the reaction Ti(CH3)Cp2* → Ti(CH3)(Cp)* + (Cp)* on Al-terminated Al3Ti(110)
functional: rev-vdW-DF2
remark: DFT didn't follow the whole path
Ti-C bond length in the transition state (breaking bond): 2.39 Å
rigid-slab imaginary frequency at the first-order saddle point, given as a positive number: 105 cm^-1
q_ads(TS), net Bader charge: -0.36 e
E_ZPE(TS) − E_ZPE(IS): -0.09 eV

the reaction Ti(Cp)* → Ti* + (Cp)* on Al-terminated γ-TiAl(110)
functional: rev-vdW-DF2
Ti-C bond length in the transition state (breaking bond): 3.33 Å
rigid-slab imaginary frequency at the first-order saddle point, given as a positive number: 29 cm^-1
q_ads(TS), net Bader charge: -0.22 e
E_ZPE(TS) − E_ZPE(IS): -0.07 eV